DFT results

Within DFT-HSE06, NaSbSeS (P2/m) (remark: doubtful: the cell and its end members may not have kept one structure) is found to have an E_mix (ref. NaSbSe2 and NaSbS2, both R-3m) of 11.41 meV atom⁻¹.